First-principles data

| compound | symmetry | system | functional | remark | mean density of states in a window of roughly ±0.4 eV centred on E$_{F}$ [states/eV per atom] |
|---|---|---|---|---|---|
| NbRh | P2/m | Ti substituting for Nb (site 1 of 2), 1 in 12 | r²SCAN+SOC | doubtful: the cells may differ in a second way, such as a distortion that only some of them made, so their differences needn't come from the stated change | 0.784 |
| tetragonal YScGa | P4/nmm | - | r2SCAN | - | 1.056 |